[r²SCAN + T-matrix and Boltzmann transport] 4H-silicon carbide in P6_3mc, point defect Al(i), 4H, q = +3, without phonon-carrier scattering, isotropic average (remark: this method missed its lab check on dopants that give free carriers; the defect's scattering is probably a little low): threshold defect concentration (lowering the lattice thermal conductivity at 300 K by 10%) = 9.4e+18 cm⁻³, threshold defect concentration (lowering the lattice thermal conductivity at 300 K by 50%) = 2.2e+20 cm⁻³